Calculated properties

Task: estimate the HISS result for interstitial-type H defect near the interface of an orthorhombic HfO2(100) layer on non-crystalline SiO2 (host a-SiO2, depth from interface 1: 1.8 Å, bonded neighbors: 1 O at q = +1, 1 Si at q = -1) (remark: one site in one model; shallow levels aren't counted).
Answer: stable charge with the Fermi level at the VBM of orthorhombic HfO2 1 e and stable charge with the Fermi level at the CBM of orthorhombic HfO2 -1 e